Calculated properties

ordered Mg0.5Zn0.5O (space group P3m1), ordered, space group P3m1, 50% unlike pairs by SevenNet-0 (machine-learned potential) → total energy with respect to the P3m1 configuration with 33% unlike-atom pairs -2.235 meV atom⁻¹
GaAlN2 (space group P3m1), P3m1 order with 50% unlike pairs by DFT-PBEsol → total energy with respect to the P3m1 configuration with 33% unlike-atom pairs 0.989 meV atom⁻¹
Ga2AlN3 (space group P3m1), P3m1 order with 17% unlike pairs by MACE-MPA-0 (machine-learned potential) → total energy with respect to the P3m1 configuration with 33% unlike-atom pairs -1.589 meV atom⁻¹